zinc oxide (ZnO), point defect N_i, charge 0, spin 1/2, about Cs symmetry, nucleus: O with 4 Zn at 1.96 to 1.97 Å, 3.21 Å from the atom with the most spin, mean of 2 alike by DD-PBE0 on HSE06 geometries -> isotropic ¹⁷O HFCC -2.33 MHz, axial component of the ¹⁷O hyperfine tensor, (A∥ − A_iso)/2 -0.92 MHz, N↑ − N↓ in the atom's Voronoi cell 0.004 electrons
gallium nitride (GaN), Zn_Ga–Fe_Ga complex, charge 0, spin 2, about C1 symmetry, nucleus: Zn with 4 N at 1.99 to 2.13 Å, part of the defect, 3.19 Å from the atom with the most spin by DD-PBE0 on HSE06 geometries -> eQV_zz/h (⁶⁷Zn) 25.7 MHz, N↑ − N↓ in the atom's Voronoi cell -0.008 electrons